| crystal | space group | method | V/N [Å3/atom] |
|---|---|---|---|
| TiNbRuAl5 | P4/mmm | PET-OMAD-S (machine-learned potential) | 15.1 |